Calculated properties

## Ni at the Σ7 (0001) twist grain boundary in hcp Ru, 0.75 solute atoms per nm²
RPBE results
remark: the same calculation in r2SCAN missed its lab check
segregation energy from its most stable site in bulk Ru (negative if bound) (most stable site): -0.36 eV

## an extra Ti atom in amorphous HfAl2O5, charge 0, mean over cells
DFT (r2SCAN) results
remark: a learned potential made the glass; an electronic state is unsure
Bader charge of Ti (at the start of migration): 1.42 e
net spin moment (at the start of migration): 1 μB
distance from Ti to its nearest atom (at the start of migration): 2.00 Å
strain energy of the glass (at the start of migration): 3.91 eV

## lead adatom on iridium (111)
RPBE results
remark: the same calculation in r2SCAN+rVV10 missed its lab check on barriers
hopping diffusion barrier in the easiest direction: 0.072 eV

## formation of [Mn(C2H8N2)2(H2O)2]²⁺ from [Mn(C2H8N2)(H2O)4]²⁺ and C2H8N2 with release of 2 H2O in aqueous solution, ligand, in any protonation state: ethylenediamine
ωB97M-V/SMD//B3LYP-D4 with 12 explicit outer waters results
remark: this method missed its lab check; the method's mean absolute error on like measurements is 2.5 log units; a structure keeps a stray imaginary mode
log10 of the binding constant at 25 °C: 5.1
standard Gibbs energy of reaction at 25 °C: -29.3 kJ/mol

## wurtzite AlN (P63mc), C on N's site next to Ga on Al's site, charge 0, spin 1/2, about C1 symmetry, nucleus: Al with 3 N at 1.88 to 1.91 Å and 1 C at 1.94 Å, 1.94 Å from the atom with the most spin
DD-PBE0 on HSE06 geometries results
remark: the isotropic part lacks core polarization
isotropic ²⁷Al hyperfine coupling a: -19.9 MHz
axial ²⁷Al hyperfine coupling b (A∥ = a + 2b): 2.92 MHz

## amorphous mixed oxide of indium, gallium and zinc in the atomic proportions 3:1:1, O atom (bonded to 2 In, 1 Ga and 1 Zn; 3.04 Å from the defect) at an O vacancy holding one H (charge -1; as H on metal; the missing O was bonded to 2 In and 2 Zn; nearest metals Zn at 1.7 Å, Zn at 1.9 Å, In at 2.4 Å, Zn at 2.5 Å and Ga at 3.2 Å)
LAK on r2SCAN geometries results
remark: such values missed their lab check; a learned potential made the glass; it may ionize in a larger cell; metals trap two of the electrons, and in HSE06 such forms are almost never as stable as charge +1; includes a lasting rearrangement of the glass
quadrupole coupling C_Q of ¹⁷O: 1.74 MHz

## bare (111)-oriented gold surface, ordered monolayer of the amine C6H7N (R-NH2 → RNH2*, R = phenyl)
rev-vdW-DF2 results
remark: not checked against measurements; without the herringbone reconstruction; a small difference, which magnifies errors; at one density or more, not every molecule is bonded to the surface
reaction energy per added molecule (on going from 3.43 to 3.92 per nm², negative if favourable): -1.6 eV

## the aqueous cleavage of the Si-N bond of Si(CH2SiH3)(OH)2-NHSiH3 (a cluster model of SiCN) by HO2⁻ (keeping its O-O bond), 3 further explicit waters, etchant at 1 mol/L, associative path
LC-ωPBE-D3(BJ)/SMD//B3LYP-D4 results
remark: this method missed its lab check
Gibbs energy of the product complex relative to the separated reactants (25 °C): -10.7 kJ/mol

## transition state for the gas-phase protolysis reaction SiCl4 + CH3CH2OH → SiCl3OCH2CH3 + HCl, singlet reaction channel
ωB97X-D3(BJ) results
magnitude of the imaginary frequency: 287 cm-1
total Hirshfeld charge on the first reactant's atoms: -0.24 e

## 4H-SiC (P63mc), B on Si's site next to F on C's site, 4H polytype, charge +1, spin 1/2, on the hexagonal site of Si and the quasi-cubic site of C, about C1 symmetry, nucleus: Si with 1 F at 1.83 Å and 3 C at 1.83 to 1.85 Å, 3.47 Å from the atom with the most spin
r2SCAN on HSE06 geometries results
remark: this charge is never the stable one
net spin on the atom (in its Voronoi cell): 0.035 electrons

## interstitial hydrogen in amorphous indium hafnium oxide (In:Hf = 5:1), structure 5, 155 atoms per cell
HISS results
remark: a learned potential made the glass; the activation energy is too high, to judge by measurements on In-Ga-Zn oxides
long-range migration barrier from the deepest site (charge +1): 1.27 eV

## a Si dangling bond (backed by three C) near the interface of nitrided SiO2 on the polar faces of 4H-SiC, 0.7 Å into the 4H-SiC from interface 1, the Si face, (0001), of 4H-SiC against nitrided SiO2, total charge 0, reaction: Si-H + NH3 → Si-NH2 + H2
HISS + transition-state theory with a kT/h prefactor results
remark: one path at one site in one model; an end point may not be fully relaxed; not checked against measurements
log10 of the zero-point-corrected reverse rate per second (at 125 °C): 9.7
log10 of the zero-point-corrected reverse rate per second (at 400 °C): 11.3

## corundum (Al2O3), Ni at an interstitial site, charge -1, spin 1/2, about C1 symmetry, nucleus: Ni with 3 O at 1.97 to 2.22 Å and 4 Al at 2.18 to 2.28 Å, part of the defect and with the most spin
PBEsol on HSE06 geometries results
remark: this charge is never the stable one
net spin on the atom (in its Voronoi cell): 0.200 electrons

## amorphous In-Ga-Zn oxide (In:Ga:Zn = 4:1:1), In atom (bonded to 6 O; 3.80 Å from the defect) at an O vacancy (charge 0; the missing O was bonded to 4 In; nearest metals In at 1.8 Å, In at 2.0 Å, In at 2.4 Å, In at 2.7 Å and In at 3.6 Å)
HSE06 on r2SCAN geometries results
remark: such values missed their lab check, which had only other elements; a learned potential made the glass; it may ionize in a larger cell
quadrupole coupling C_Q of ¹¹⁵In: 117 MHz

## uncoated θ-TaN(0001) whose outermost layer is Ta, ordered monolayer of the phosphonic acid C18H39O3P (R-PO(OH)2 → RPO3H* + ½ H2, R = octadecyl)
rev-vdW-DF2 results
remark: not checked against measurements; the uncoated surface has a lower, rebuilt form; a small difference, which magnifies errors; at one density or more, a head's P has sunk onto the metal, so it's no plain phosphonate; at one density or more, a packing that reacted further is lower, so the layer may not last; at one density or more, a proton has passed between the heads, so the equation gives their average form
reaction energy per added molecule (on going from 3.36 to 3.84 per nm², negative if favourable): -7.8 eV
reaction energy per added molecule (on going from 3.84 to 4.48 per nm², negative if favourable): -3.2 eV

## amorphous In-Ga oxide (In:Ga = 1:1), In atom (bonded to 5 O; 3.00 Å from the defect) at an O vacancy holding two H (charge +2; as one H on metal and a hydroxyl; the missing O was bonded to 2 In and 1 Ga; nearest metals Ga at 1.8 Å, In at 2.3 Å, In at 2.9 Å, In at 3.7 Å and Ga at 3.7 Å)
HSE06 on r2SCAN geometries results
remark: such values missed their lab check, which had only other elements; a learned potential made the glass
quadrupole coupling C_Q of ¹¹⁵In: -199 MHz

## bare anatase TiO2(101), reaction H2O → OH* + H* (dissociative adsorption), 1.16 nm² cell
HSE06-D3(BJ)//r2SCAN+rVV10 results
remark: not checked against measurements
adsorption energy before reaction (negative if bound): -0.92 eV
reaction energy (from the separated reactants to the product): -0.53 eV
reaction energy (from the separated reactants to the product, at the best site found): -0.66 eV

## a shorted capacitor of polar (Pca21) HfO2 (001) between Ru(0001) electrodes, 8 cation planes thick, hcp Ru strained to fit the film, abrupt single-domain model, polarization counted from cubic fluorite, polarized from bottom to top, with one O moved from the film's outermost layer into the electrode at the top interface, one per 79 Å², neutral cell
LDA on r2SCAN+rVV10 geometries results
remark: the same calculation in r2SCAN+rVV10 missed its lab check; the electrode is strained by up to 6.4%
energy to move that O into the electrode: 4.10 eV

## dissociation of adsorbed AlF3 into adsorbed AlF2 and F on Pt(111)
rev-vdW-DF2 results
Al-F distance in the transition state (breaking bond): 3.05 Å
magnitude of the transition state's imaginary frequency (rigid slab): 55 cm-1
net Bader charge on the adsorbate in the transition state: 0.13 e
zero-point correction to the forward barrier: -0.02 eV

## Cu2O(111), initially unterminated, after 0.8 O/nm² were exchanged for 2 Cl each, reaction O(surface) + 2 HCl(g) → 2 Cl(surface) + H2O(g), A = 1.24 nm² per surface cell
HSE06//r2SCAN+rVV10 results
remark: not checked against measurements; a rebuilt layer, which a real surface needn't reach
mean reaction energy (from zero up to this coverage): -2.41 eV

## fifth transition state in the aqueous cleavage of the Si-N bond of Si(NH2)2(OH)-N(SiH3)2 (a cluster model of silicon nitride) by H2F3⁻, 3 further explicit waters, etchant at 1 mol/L, associative path; at this point: H transfer
ωB97M-V/SMD//B3LYP-D4 results
Si-N Wiberg bond order (bond to the leaving group): 0.40
intrinsic atomic orbital charge on the central Si: 1.83 e
intrinsic atomic orbital charge on the leaving N: -1.11 e

## a Si dangling bond (backed by one Ge, one O and one Si) near the interface of SiO2 on Si0.5Ge0.5(001) strained to Si, 0.7 Å into the Si0.5Ge0.5 from interface 2, total charge 0, reaction: Si-H + HF → Si-F + H2
HSE06 + transition-state theory with a kT/h prefactor results
remark: one path at one site in one model; not checked against measurements
log10 of the zero-point-corrected forward rate per second (at 125 °C): -2.3
log10 of the zero-point-corrected forward rate per second (at 400 °C): 4.1

## wurtzite GaN (P63mc), Ca on Ga's site next to Fe on Ga's site, charge -1, spin 5/2, about Cs symmetry, nucleus: Ga with 4 N at 1.89 to 1.97 Å, 3.29 Å from the atom with the most spin, mean of 2 alike
PBEsol on HSE06 geometries results
quadrupole coupling eQVzz/h of ⁶⁹Ga: -10.9 MHz
net spin on the atom (in its Voronoi cell): 0.012 electrons

## monoclinic ZrO2 (P21/c), Ge–La complex (Ge_Zr–La_Zr), lowest-energy structure taken separately for each charge
DFT (r2SCAN) results
remark: not checked against measurements
lowest principal value of the elastic dipole (positive if it expands the crystal) (charge -1, Fermi level at the valence band top): 0.1 eV
middle principal value of the elastic dipole (positive if it expands the crystal) (charge -1, Fermi level at the valence band top): 9.7 eV
highest principal value of the elastic dipole (positive if it expands the crystal) (charge -1, Fermi level at the valence band top): 21.9 eV

## amorphous mixed oxide of indium, gallium and zinc in the atomic proportions 1:2:1, Ga atom (neighbours O at 1.87, 1.88, 1.90 and 2.02 Å; nearest metal Zn at 2.83 Å; 1.85 Å from the defect) at an O vacancy with one H 3.7 Å away (charge 0; as H on metal; the missing O was bonded to 1 In and 2 Ga; the metals nearest to the vacant site are In at 1.7 Å, Ga at 1.8 Å, In at 2.7 Å, Ga at 2.8 Å and Ga at 3.2 Å)
DFT (r2SCAN) results
remark: a learned potential made the glass; it may ionize in a larger cell; this form is never the stable one in HSE06
net s spin on the atom (in its PAW sphere): 0.044 electrons
net p spin on the atom (in its PAW sphere): 0.041 electrons
net d spin on the atom (in its PAW sphere): 0.012 electrons

## cubic Y2O3 (Ia-3), Ge on Y's site next to Si on Y's site, in its lowest form at each charge
DFT (r2SCAN) results
remark: not checked against measurements
lowest principal value of the elastic dipole (positive if it expands the crystal) (charge +2, Fermi level at the valence band top): -28.1 eV
middle principal value of the elastic dipole (positive if it expands the crystal) (charge +2, Fermi level at the valence band top): -22.7 eV
highest principal value of the elastic dipole (positive if it expands the crystal) (charge +2, Fermi level at the valence band top): -13.8 eV

## monoclinic HfO2 (P21/c), In on Hf's site next to Ta on Hf's site, charge +1, spin 1/2, about C1 symmetry, nucleus: In with 7 O at 2.11 to 2.37 Å, part of the defect, 2.2 Å from the atom with the most spin
DD-PBE0 on HSE06 geometries results
quadrupole coupling eQVzz/h of ¹¹⁵In: 108 MHz
net spin on the atom (in its Voronoi cell): -0.004 electrons

## amorphous indium zinc oxide with an atomic In:Zn ratio of 1:5, In atom (neighbours O at 2.06, 2.09, 2.20, 2.25, 2.30 and 2.31 Å; nearest metal Zn at 2.85 Å), melt-quench model no. 3, without defects
r2SCAN ΔSCF results
remark: not checked against measurements; a learned potential made the glass
core-level In 3d binding-energy shift (relative to its element's mean in the defect-free film): -0.37 eV

## amorphous gallium zinc oxide with an atomic Ga:Zn ratio of 5:1, Ga atom (bonded to 4 O; 3.44 Å from the defect) at interstitial H (charge -1; as a hydroxyl; nearest metals Ga at 2.4 Å, Zn at 2.5 Å, Zn at 2.5 Å, Ga at 2.6 Å and Ga at 2.7 Å)
DFT (r2SCAN) results
remark: such values missed their lab check; a learned potential made the glass; metals trap two of the electrons; includes a lasting rearrangement of the glass
quadrupole coupling C_Q of ⁷¹Ga: -13.5 MHz
field-gradient asymmetry η: 0.47

## isolated Ag adatom on Cu(110) under 3% biaxial tensile strain
transition-state theory on r2SCAN+rVV10 results
remark: not checked against measurements
rate per path of hopping in the second easiest direction (25 °C): 7.3e-06 s⁻¹
rate per path of hopping in the second easiest direction (100 °C): 0.024 s⁻¹
rate per path of hopping in the second easiest direction (250 °C): 240 s⁻¹
rate per path of hopping in the second easiest direction (400 °C): 41000 s⁻¹

## amorphous Si2N2O slab with 1.7 NH2/nm², 3.4 OH/nm² and 3.4 NH/nm² on its surface, surface O atom (bonded to H and Si, and to In of the adsorbate; donating an H bond to N; 1.0 Å below the adsorbate-free surface's top heavy atom) beside intact adsorbed InMe3, 0.85 nm⁻² coverage
r2SCAN on r2SCAN+rVV10 geometries results
remark: one small patch, and a learned potential made the glass; the surface is metastable, as it has a lower form
Bader charge of O (ground state): -1.48 e
Bader charge of O (with the core hole, counting its charge): -0.91 e

## HfF3 adsorbed on Hf/N-terminated HfN(100)
detailed balance with unit sticking on optB88-vdW//rev-vdW-DF2 results
remark: the same calculation in rev-vdW-DF2 missed its lab check on binding energies
log10 of the desorption rate constant in s⁻¹ (200 °C): -21.6
log10 of the desorption rate constant in s⁻¹ (300 °C): -14.8
log10 of the desorption rate constant in s⁻¹ (400 °C): -10.0